When Ba5In2P6 in No. 55 is calculated with r²SCAN+rVV10, the bulk-to-shear modulus ratio is 1.56, the longitudinal sound velocity is 4.21 km/s, the transverse wave speed cT is 2.47 km/s, the mean sound speed is 2.74 km/s, the Debye temperature θD is 263 K and the minimum lattice contribution to the thermal conductivity is 0.53 W m⁻¹ K⁻¹.